Computed values

With rev-vdW-DF2, we obtain for diffusion of subsurface N toward the Co/Si-terminated CoSi(100) surface (from the preferred subsurface site in the top 2.15 Å to the preferred adsorption site, at 1.3 N atoms per nm²) (remark: not checked against measurements) an overall activation barrier Ea (not ZPE-corrected) of 0.64 eV, a zero-point energy (ZPE) contribution to the activation barrier of -0.03 eV and a preexponential factor A at 300 °C of 8.5e+12 s⁻¹.
With r²SCAN+rVV10, we obtain for the reaction N-H* + N-SiH2Cl* → (N)2SiH2* + HCl (later ligand exchange; following N-H* + SiH2Cl2 → N-SiH2Cl* + HCl; the grafted Si is bonded to one NH of the surface) on β-Si3N4(0001) with 6.0 NH2 and 6.0 NH per nm² (1.50 nm² cell) (remark: this method missed its lab check on barriers; may be largely strain; other bonds change too; the path ends above the lowest product, and the step's own rise may be far lower) an energetic span of the reaction path, desorption included (largest rise from any state to a later one) of 1.93 eV.
Calculations on hydrogen diffusion from below toward the θ-CuAl₂(001) surface with Al termination (hydrogen at 1.4 atoms per nm², moving from its lowest energy minimum at depths of 2.15 to 5 Å to its lowest at depths up to 2.15 Å) with RPBE on rescaled rev-vdW-DF2 geometries (remark: not checked against measurements) yield an overall activation barrier Ea (not ZPE-corrected) of 0.29 eV.
With rev-vdW-DF2, we obtain for oxygen in-diffusion at Pt(111) (most weakly bound O adatom at a coverage of 10.6 atoms/nm² (5 per cell), the rest remaining adsorbed, from its most stable surface site to its most stable subsurface site within 2.15 Å of the surface) (remark: not checked against measurements; the layer reconstructs the surface, and other reconstructions may be lower) an overall activation barrier Ea (not ZPE-corrected) of 1.79 eV, a zero-point energy (ZPE) contribution to the activation barrier of -0.03 eV and a preexponential factor A at 300 °C of 8.7e+12 s⁻¹.
With BEEF-vdW on rescaled rev-vdW-DF2 geometries, we obtain for F migration toward the Sc-terminated (010) face of ScSi from below (c < a < b axes, F loading 10.3 atoms/nm² (6 per cell), one atom—the most weakly bound—moving from its preferred site 2.15–4.3 Å deep to its preferred site ≤ 2.15 Å deep, rest of the layer on the surface) (remark: not checked against measurements; a whole plane shifted sideways, so it may depend on the slab's size; the saddle leads to a state with a displaced host atom; the saddle leads to a state with another adatom moved) an overall activation barrier Ea (not ZPE-corrected) of 1.06 eV.
Calculations on the ligand transfer F* + AlCl2(CH3) → Cl* + AlFCl(CH3), which hands Cl to a top Al atom (originally bonded to 3 O and 3 F) on F-terminated α-Al₂O₃(0001) (15.3 F/nm²) (1.37 nm² slab cell) with r²SCAN+rVV10 (remark: this method missed its lab check on barriers; a surface atom is also pulled from its site; the product has a lower form) yield an effective barrier including desorption, defined as the largest rise from any state to a later state of 3.02 eV.
Calculations on the etch step (*Si)(*SiH)2Si• + Cl2(g) → (*Si)(*SiH)2SiCl + Cl(g) (the dangling bond taking Cl from Cl2) on Si(110):H (1 H per top Si) (A_cell = 1.25 nm²) with HSE06-D3(BJ)//r²SCAN+rVV10 (remark: this method missed its lab check on barriers; no saddle was found; other bonds change too; semilocal DFT tends to lower or remove radicals' barriers; the barrier from the intact adsorbed state is unknown) yield an overall reaction barrier, taken as the greatest climb from any state to a later one on the energy profile including desorption of 1.70 eV.
With BEEF-vdW on rescaled rev-vdW-DF2 geometries, we obtain for out-diffusion of boron at the (100) face of rhodium (from the preferred subsurface site in the top 2.15 Å to the preferred adsorption site, at 1.7 B atoms per nm²) (remark: not checked against measurements) an overall activation barrier Ea (not ZPE-corrected) of 0.34 eV.
With BEEF-vdW on rescaled rev-vdW-DF2 geometries, we obtain for out-diffusion of nitrogen at the (101̄0) face of ruthenium (least strongly bound atom of the N adlayer (4.3 nm⁻², 3 per cell), from its lowest-energy site within 2.15 Å below the surface to its lowest-energy adsorption site, other adatoms remaining on the surface) (remark: not checked against measurements) an overall activation barrier Ea (not ZPE-corrected) of 0.02 eV.
With BEEF-vdW on rescaled rev-vdW-DF2 geometries, we obtain for outward N migration at the mixed Mo/Si termination of tetragonal MoSi₂(110) (least strongly bound atom of the N adlayer (9.3 nm⁻², 5 per cell), from its lowest-energy site within 2.15 Å below the surface to its lowest-energy adsorption site, other adatoms remaining on the surface) (remark: not checked against measurements; the layer reconstructs the surface, and other reconstructions may be lower; a whole plane shifted sideways, so it may depend on the slab's size) an overall activation barrier Ea (not ZPE-corrected) of 1.89 eV.
Calculations on inward diffusion of H at the ferromagnetic Ni(111) surface (the most weakly bound atom of an adsorbed layer of 10.5 H atoms/nm² (5 per cell), with the others left on the surface, from its most stable site up to 2.15 Å deep to that 2.15 to 4.3 Å deep) with BEEF-vdW on rescaled rev-vdW-DF2 geometries (remark: not checked against measurements) yield an overall activation barrier Ea (not ZPE-corrected) of 0.47 eV.
Calculations on the ligand transfer F* + SnCl2 → Cl* + SnFCl, which hands Cl to a top Zn atom (originally bonded to 4 F and 1 O) on fluorinated wurtzite ZnO(10-10), with 11.9 F per nm² (1.34 nm² cell) with HSE06-D3(BJ)//r²SCAN+rVV10 (remark: r2SCAN+rVV10 missed its lab check on barriers; a higher saddle may lie on the way; a lower path may exist; a more strongly bound state lies off this path; no saddle was found; the surface is metastable, as it has a lower form) yield an effective barrier including desorption, defined as the largest rise from any state to a later state of 1.44 eV.
With rev-vdW-DF2, we obtain for N diffusion into the Al-terminated NiAl(100) surface (most weakly bound N adatom at a coverage of 10.6 atoms/nm² (7 per cell), the rest remaining adsorbed, from its most stable surface site to its most stable subsurface site within 2.15 Å of the surface) (remark: not checked against measurements) an overall activation barrier Ea (not ZPE-corrected) of 5.61 eV, a zero-point energy (ZPE) contribution to the activation barrier of -0.03 eV and a preexponential factor A at 300 °C of 7.5e+12 s⁻¹.
Calculations on the etch step *Ta + *OH + HF(g) + H2O(g) → *Ta-F + H2O(g) + H2O(g) (HF turning OH into H2O, with H2O as the proton's relay) on amorphous Ta₂O₅ surface with a coverage of 4.7 OH/nm² (at a site with one Ta that starts bonded to O at 1.88, O at 1.89, O at 1.90, O at 1.91 and O at 2.05 Å, 1.27 nm² cell) with rev-vdW-DF2//r²SCAN+rVV10 (remark: not checked against measurements; a better way to the gas may need less; one patch of a glass that a learned potential made; the saddle may be that of another motion; the surface is metastable, as it has a lower form) yield an overall reaction barrier, taken as the greatest climb from any state to a later one on the energy profile including desorption of 1.46 eV.
With HSE06-D3(BJ)//r²SCAN+rVV10 with a ωB97M-V cluster correction, we obtain for the etch step (*O)2SiF2 + HCl(g) + NH3(g) → (*O)SiClF2 + *OH + NH3(g) (HCl breaking the Si-O back bond, with NH3 as the proton's relay; once the site has reacted with 1 HF) on hydroxylated α-cristobalite SiO₂(101) (4.9 OH/nm², single silanols) (A_cell = 1.63 nm²) (remark: r2SCAN+rVV10 missed its lab check on barriers; a better way to the gas may need less; a higher saddle may lie on the way; a proton is already shared or passed in the adsorbed state; the saddle covers only a later part of the step) an overall reaction barrier, taken as the greatest climb from any state to a later one on the energy profile including desorption of 2.05 eV.
Calculations on the etch step *Ga + *PH2 + HBr(g) → *Ga-Br + PH3(g) (HBr turning PH2 into PH3; once the site has reacted with 2 HBr) on clean GaP(110) slab (1.25 nm² slab cell) with rev-vdW-DF2//r²SCAN+rVV10 (remark: not checked against measurements; a better way to the gas may need less; a higher saddle may lie on the way; the saddle covers only a later part of the step) yield an effective barrier including desorption, defined as the largest rise from any state to a later state of 0.88 eV.